Calculated properties

DFT (PBEsol) run on monoclinic Sr2AgGe2(001) surface [C2/m, monoclinic], film thickness 9.8 Å finished: vacuum work function = 2.9 eV